vdW-DF predicts that orthorhombic RhPt$_3$Cu$_2$Al$_3$ in Pmm2, No. 25 has a density of states within about 0.2 eV of the Fermi energy of 0.432 states/eV per atom.

SevenNet-0 (machine-learned potential) predicts that monoclinic Ti$_3$Ni$_3$PtBi$_4$ in Cm, No. 8 has an average volume per atom of 20.8 Å³ per atom.

HSE predicts that orthorhombic LuCuO$_3$ in Pbcm, No. 57 has a theoretical smallest valence-to-conduction band gap at the same k-point of 2.615 eV and a median photon energy of the optical transitions of 4.873 eV.

MACE-MPA-0 (machine-learned potential) predicts that HfNbCoSi2 in I-4m2 has an average volume per atom of 15.6 Å³ per atom.